First-principles data

Task: estimate the GFN1-xTB (tight binding) result for InGa2Al2P5 (space group I-4m2, tetragonal).
Answer: lowest ω_opt(Γ) (< 0 if imaginary) 60.01 cm⁻¹

Q: What does PET-OMat-S (machine-learned potential) give for Cr6NiPt (space group Pm-3, cubic)?
A: The lowest ω_opt(Γ) (< 0 if imaginary) is 101.6 cm⁻¹.